Computed values

Crystal, System, Method, Remark, "Vibrational frequency ν_min of O (lowest of 3 modes, fixed host) [cm⁻¹]", "O vibrational frequency (host atoms fixed, middle of three modes) [cm⁻¹]", Highest of the three normal-mode frequencies of oxygen in a rigid host [cm⁻¹]
additional O atom in a-TaC, "single supercell, highest TS on the easiest percolation path, d(Ta) = 1.95, 1.96, 1.99 Å", r²SCAN, "a learned potential made the glass; no mode is imaginary here, as the unstable one also moves the host", 62, 596, 758